| crystal | system | functional | remark | result |
|---|---|---|---|---|
| low quartz (SiO$_{2}$) | Zr$_\text{Si}$-V$_\text{O}$ associate, charge +2, atom: O with 1 Si at 1.62 Å and 1 Zr at 1.94 Å, 1.9 Å from the defect | HSE06 ΔSCF on r²SCAN geometries | such values missed their lab check; an unsure alignment | O 1s XPS chemical shift relative to the defect-free host 0.40 eV |
| amorphous In-Ga-Zn-O (In:Ga:Zn = 1:3:6) | O atom (neighbours Ga at 1.87 Å (which has 4 O), Zn at 2.07 Å (4 O), Zn at 2.07 Å (4 O), In at 2.24 Å (5 O)), quenched sample no. 3, free of defects | LAK ΔSCF on r²SCAN geometries | not checked against measurements; a learned potential made the glass | O 1s binding energy relative to the average for oxygen in the defect-free film 0.08 eV |